{"formula": "2H-MoS2", "case": "bismuth replacing molybdenum (BiMo)", "xc": "DD-RSH-CAM", "remark": "further charges may be stable", "zero-phonon line for electron capture in charge state 0 [eV]": 1.04, "E_rel (e⁻ capture at q = 0) [eV]": 0.03, "peak emission energy Eem for electron capture at charge 0 (if radiative) [eV]": 1.01, "full width at half maximum of the emission band at 300 K for electron capture at charge 0 [eV]": 0.10}
{"formula": "beta-Li3TaO4", "sg": "C2/c", "case": "C on O's site, site 8f at 0.17 0.38 0.86", "xc": "r2SCAN with HSE06 band edges", "E_ZPL (hole capture, initial charge -2) [eV]": 3.43, "Franck–Condon shift for hole capture at charge -2 [eV]": 1.16, "average phonon energy for hole capture in charge state -2 [meV]": 70, "HR factor S, lower limit (h⁺ capture, charge state -2)": 16.5, "classical NMP hole-capture barrier (initial charge state -2) [eV]": 1.11, "peak emission energy Eem for hole capture at charge -2 (if radiative) [eV]": 2.27}
{"formula": "CsTaB2O6", "sg": "#31", "case": "tungsten replacing tantalum (WTa)", "xc": "r2SCAN with HSE06 band edges", "E_ZPL (hole capture, initial charge 0) [eV]": 4.03}